DFT results

rMS-RPBEl run on GaZnTaGe (I-4m2) finished: volume per atom = 16 Å3/atom
DFT (PBEsol) run on CdAs2 (I4122), -3% biaxial strain in the (001) plane finished: lowest q = 0 optical phonon frequency ν_opt (minus sign if imaginary) = 46.35 cm-1